Calculated properties

When Ga on Al's site next to Mg on Al's site in α-Al2O3 (R-3c) (charge +1, spin 1, about C1 symmetry, nucleus: O with 4 Al at 1.88 to 2.05 Å, 7.2 Å from the atom with the most spin) is calculated with HSE06 (remark: the sign means little, as η is near 1), the quadrupole coupling eQVzz/h of ¹⁷O is -1.33 MHz and the field-gradient asymmetry η is 0.90.
We ran PBEsol on HSE06 geometries on the Sc$_\text{Hf}$–Ta$_\text{Hf}$ complex in monoclinic HfO$_{2}$ (charge -1, spin 1/2, about C1 symmetry, nucleus: O with 1 Ta at 2.02 Å and 2 Hf at 2.07 to 2.12 Å, 2.02 Å from the atom with the most spin) (remark: the sign means little, as η is near 1) and found that its quadrupole coupling eQVzz/h of ¹⁷O is -1.42 MHz.